compound & space group & theory & result \\
\hline
Cs3K3MgF8 (cesium potassium magnesium fluoride) & R-3m, rhombohedral & r2SCAN with spin–orbit coupling & valence spin splitting 0.00 meV; valence spin splitting coefficient α 0.00 eV Å; conduction spin splitting 0.00 meV; conduction spin splitting coefficient α 0.00 eV Å \\
TiS2 (titanium sulfide) & R-3m, rhombohedral & r2SCAN with spin–orbit coupling & valence spin splitting 0.00 meV; valence spin splitting coefficient α 0.00 eV Å; conduction spin splitting 0.00 meV; conduction spin splitting coefficient α 0.00 eV Å \\
Rb2YInCl6 (rubidium yttrium indium chloride) & P2_1/c, monoclinic & r2SCAN with spin–orbit coupling & valence spin splitting 0.00 meV; valence spin splitting coefficient α 0.00 eV Å; conduction spin splitting 0.00 meV; conduction spin splitting coefficient α 0.00 eV Å \\
BrGaTe & Cmc2_1, orthorhombic & r2SCAN with spin–orbit coupling & valence spin splitting 41 meV; valence spin splitting coefficient α 0.99 eV Å; conduction spin splitting 33 meV \\
K2LiZnBr5 & Cmc21 & r2SCAN with spin–orbit coupling & valence spin splitting 0.00 meV; conduction spin splitting 0.00 meV; conduction spin splitting coefficient α 0.09 eV Å \\
β-Li2O4S & P2_1/c, monoclinic & r2SCAN with spin–orbit coupling & valence spin splitting 0.00 meV; valence spin splitting coefficient α 0.00 eV Å; conduction spin splitting 0.00 meV; conduction spin splitting coefficient α 0.00 eV Å \\
K5NaCl6 & C2/m & r2SCAN with spin–orbit coupling & valence spin splitting 0.00 meV; valence spin splitting coefficient α 0.00 eV Å; conduction spin splitting 0.00 meV; conduction spin splitting coefficient α 0.00 eV Å \\
Nb3TeI7 & P3m1 & r2SCAN with spin–orbit coupling & valence spin splitting 10 meV; valence spin splitting coefficient α 0.13 eV Å; conduction spin splitting 0.00 meV \\
RbSnH3 (rubidium tin hydride) & Pnma, orthorhombic & r2SCAN with spin–orbit coupling & valence spin splitting 0.00 meV; valence spin splitting coefficient α 0.00 eV Å; conduction spin splitting 0.00 meV; conduction spin splitting coefficient α 0.00 eV Å \\
C11H15BO3 & P-1, triclinic & r2SCAN with spin–orbit coupling & valence spin splitting 0.00 meV; valence spin splitting coefficient α 0.00 eV Å; conduction spin splitting 0.00 meV; conduction spin splitting coefficient α 0.00 eV Å \\
AcAgCr2O8 (actinium silver chromium oxide) & P-3m1, trigonal & r2SCAN with spin–orbit coupling & valence spin splitting 0.00 meV; valence spin splitting coefficient α 0.00 eV Å; conduction spin splitting 0.00 meV; conduction spin splitting coefficient α 0.00 eV Å \\
Tl2InGaBr6 & R-3 & r2SCAN with spin–orbit coupling & valence spin splitting 0.00 meV; valence spin splitting coefficient α 0.00 eV Å; conduction spin splitting 0.00 meV; conduction spin splitting coefficient α 0.00 eV Å \\
half-Heusler FeTeZr & - & r2SCAN with spin–orbit coupling & valence spin splitting 0.00 meV; conduction spin splitting 0.00 meV \\
NaLi2VSe4 (sodium lithium vanadium selenide) & I-42m, tetragonal & r2SCAN with spin–orbit coupling & valence spin splitting 0.00 meV; valence spin splitting coefficient α 0.06 eV Å; conduction spin splitting 0.00 meV \\
CaO3S & Ama2, orthorhombic & r2SCAN with spin–orbit coupling & valence spin splitting 0.00 meV; conduction spin splitting 2 meV \\
Ag3CuS2 (silver copper sulfide) & I4_1/a, tetragonal & r2SCAN with spin–orbit coupling & valence spin splitting 0.00 meV; valence spin splitting coefficient α 0.00 eV Å; conduction spin splitting 0.00 meV; conduction spin splitting coefficient α 0.00 eV Å \\
LiTlCl4 & P-42c & r2SCAN with spin–orbit coupling & valence spin splitting 0.00 meV; conduction spin splitting 0.00 meV \\
As2Si & Pnma, orthorhombic & r2SCAN with spin–orbit coupling & valence spin splitting 0.00 meV; valence spin splitting coefficient α 0.00 eV Å; conduction spin splitting 0.00 meV; conduction spin splitting coefficient α 0.00 eV Å \\
CaGe3S4 & Pm, monoclinic & r2SCAN with spin–orbit coupling & valence spin splitting 4 meV; conduction spin splitting 6 meV; conduction spin splitting coefficient α 0.26 eV Å \\
BaCdOSe & P6_3mc, hexagonal & r2SCAN with spin–orbit coupling & valence spin splitting 0.00 meV; conduction spin splitting 0.00 meV; conduction spin splitting coefficient α 0.21 eV Å \\
P4Si2Sr3 & C2/c, monoclinic & r2SCAN with spin–orbit coupling & valence spin splitting 0.00 meV; valence spin splitting coefficient α 0.00 eV Å; conduction spin splitting 0.00 meV; conduction spin splitting coefficient α 0.00 eV Å \\
KCuO2 & Cmcm & r2SCAN with spin–orbit coupling & valence spin splitting 0.00 meV; valence spin splitting coefficient α 0.00 eV Å; conduction spin splitting 0.00 meV; conduction spin splitting coefficient α 0.00 eV Å \\
InN4PZn2 & Pmn2_1, orthorhombic & r2SCAN with spin–orbit coupling & valence spin splitting 0.00 meV; conduction spin splitting 0.00 meV \\
Sr2Sc2O5 (strontium scandium oxide) & P4/mmm, tetragonal & r2SCAN with spin–orbit coupling & valence spin splitting 0.00 meV; valence spin splitting coefficient α 0.00 eV Å; conduction spin splitting 0.00 meV; conduction spin splitting coefficient α 0.00 eV Å \\